Calculated properties

silver zinc pyrophosphate (Ag2ZnP2O7) (P4_2/mnm, no. 136); r2SCAN meta-GGA; formation energy from the elements -1.8 eV per atom
Ca3SrO4 (Pm-3m, no. 221); r²SCAN0; magnetization M 0.0 μ_B/atom
LaNi3Cu2 (P6/mmm), (11-20) surface, no spin; r2SCAN meta-GGA; electron work function 3.8 eV
luzonite-type AlGa3As4; HSE06 hybrid DFT; calculated band gap 1.7 eV [experiment: Ga0.75Al0.25As (alloy, F-43m): band gap = 1.81 eV (film, 300 K, direct, reflectivity)]
Ag8Cd4CoSn3Se12S4 (Cm); HSE06 hybrid DFT; calculated band gap 0.0 eV
Mg6AgIn3 (P21/m), (113) surface; r2SCAN meta-GGA; surface energy σ 0.6 J/m²
Cu2Pt3Sr (P6/mmm, no. 191); r2SCAN meta-GGA; formation energy from the elements -0.6 eV per atom
Ga2Se2S (Imm2, no. 44); r²SCAN+rVV10; atomic volume 24 Å^3/atom